DFT results

| Formula | Symmetry | System | Theory | Result | experiment |
|---|---|---|---|---|---|
| SrAl2As2 | No. 166 | - | r2SCAN+rVV10 and r2SCAN | electron Frohlich coupling 0.463; electron polaron binding 14 meV; electron polaron mass 0.37 m_e; hole Frohlich coupling 0.314; hole polaron binding 9.6 meV; hole polaron mass 0.19 m_e | - |
| AuCrF6 | No. 148 | absolute temperature 600 K | r2SCAN+U | lattice thermal conductivity 4.0 W/(m K); isotopically pure lattice thermal conductivity 4.0 W/(m K); lattice thermal conductivity in 100 nm grains 3.1 W/(m K); lattice thermal diffusivity 1.3 mm²/s; isochoric heat capacity 3.16 MJ/(m³ K); heat capacity weighted anharmonic linewidth percent of frequency 6.9 | - |
| V3CP | No. 63 | - | r2SCAN meta-GGA | rms displacement at 298 K (P, a) 0.054 Å; rms displacement at 298 K (P, b) 0.068 Å; rms displacement at 298 K (P, c) 0.061 Å | - |
| AuGeAs | No. 5 | - | HSE06 with spin–orbit coupling | undoped Seebeck coefficient (best conducting, 300 K) 190 μV/K; undoped Seebeck coefficient (best conducting, 600 K) 162 μV/K; undoped Seebeck coefficient (best conducting, 900 K) 123 μV/K; undoped Seebeck coefficient (second, 300 K) -526 μV/K; undoped Seebeck coefficient (second, 600 K) -222 μV/K; undoped Seebeck coefficient (second, 900 K) -87 μV/K | - |
| MgCd3Te4 | No. 121 | - | r2SCAN+rVV10 and r2SCAN | strongest Raman line 56 cm-1; strongest Raman line percent of area 39; strongest Raman line efficiency 270 ×10⁻⁹ per cm per sr; total Raman efficiency 680 ×10⁻⁹ per cm per sr; mean electronic permittivity 6.67 | - |
| CaTa4O8 | No. 8 | - | r2SCAN meta-GGA | volume 12 Å³/atom | - |
| Ba3Fe2TiO9 | P63mc | - | r2SCAN+U | vibrational free energy (50 K) 57 meV/atom; vibrational free energy (100 K) 55 meV/atom; vibrational free energy (200 K) 44 meV/atom; vibrational free energy (298 K) 26 meV/atom; vibrational free energy (600 K) -70 meV/atom; vibrational free energy (1000 K) -253 meV/atom | - |
| olivine-type CaMnGeO4 | - | - | r2SCAN+U | vibrational free energy (50 K) 64 meV/atom; vibrational free energy (100 K) 63 meV/atom; vibrational free energy (200 K) 54 meV/atom; vibrational free energy (298 K) 37 meV/atom; vibrational free energy (600 K) -52 meV/atom; vibrational free energy (1000 K) -225 meV/atom | - |
| Ca3Ga2O6 | No. 139 | electrons | r2SCAN with spin–orbit coupling | Seebeck coefficient at 300 K (doping 1e+18 per cm³) -396 μV/K; Seebeck coefficient at 300 K (doping 1e+19 per cm³) -207 μV/K; Seebeck coefficient at 300 K (doping 1e+20 per cm³) -72 μV/K | - |
| NZP-type CdZr4(PO4)6 | - | - | r2SCAN meta-GGA | mean phonon frequency (Cd) 99 cm-1; mean phonon frequency (Zr) 235 cm-1; mean phonon frequency (P) 654 cm-1; mean phonon frequency (O) 500 cm-1 | - |
| zinc germanium phosphide (ZnGeP2) | No. 115 | absolute temperature 300 K | r2SCAN meta-GGA | lattice thermal conductivity 51 W/(m K); isotopically pure lattice thermal conductivity 58 W/(m K); lattice thermal conductivity in 100 nm grains 15 W/(m K); lattice thermal diffusivity 28 mm²/s; isochoric heat capacity 1.83 MJ/(m³ K); heat capacity weighted anharmonic linewidth percent of frequency 0.61 | ZnGeP2 (chalcopyrite, I-42d): thermal conductivity = 0.35 W/(cm K) (single crystal) |
| Ca2LaTaN4 | No. 31 | - | r2SCAN meta-GGA | energy of formation -1.5 eV/atom | - |
| Tb3Au3Sb4 | No. 220 | - | r2SCAN meta-GGA | strongest infrared line 110 cm-1; strongest infrared line's intensity 414 km/mol; total infrared intensity 1019 km/mol; highest polar longitudinal frequency 165 cm-1 | - |
| SrYAgTe2Se | No. 63 | - | r2SCAN+rVV10 | rms displacement along one axis at 298 K (Ag) 0.128 Å; rms displacement along one axis at 298 K (Sr) 0.117 Å; rms displacement along one axis at 298 K (Y) 0.097 Å; rms displacement along one axis at 298 K (Te) 0.099 Å; rms displacement along one axis at 298 K (Se) 0.100 Å | - |
| SrLaCoO4 | Cmcm | at 300 K | r2SCAN+U | frequency below which heat is carried in 100 nm grains (50%) 85 cm-1; frequency below which heat is carried in 100 nm grains (90%) 370 cm-1 | - |
| zinc hexafluorotitanate (ZnTiF6) | No. 148 | - | r2SCAN meta-GGA | volume 13 Å³/atom | - |